Simulation summary

PbGeF4 in P4/nmm
functional: r²SCAN+rVV10
formation energy: -2.40 eV/atom

potassium dititanate (K$_{2}$Ti$_{2}$O$_{5}$) in C2/m
functional: G0W0 from r²SCAN
calculated excess of the least direct gap over the band gap by G0W0, before the exciton: 0.03 eV